First-principles data

hydroxylated MgO(111), with 13.1 bridging OH per nm², recoil ejection of Mg from the surface, kick along the outward normal to the Mg atom, which has 6 Mg-O bonds to the surface and lies 2.02 Å below the highest atom, 0.91 nm² cell at 0 K, one trajectory after a recoil of 22.13 eV
functional: r²SCAN molecular dynamics
local magnetic moment in the atomic spheres of the Mg at 85.83 fs: 0.03 μB